Simulation summary

crystal & space group & theory & remark & alloy formation enthalpy from the Fm$\bar{3}$m parent compounds Co$_6$BSn$_2$ and Co$_6$BPb$_2$ [meV atom⁻¹] \\
\hline
Co$_6$BSnPb & F$\bar{4}$3m & LDA & doubtful: it includes the strain energy of another functional's geometry & 39.07 \\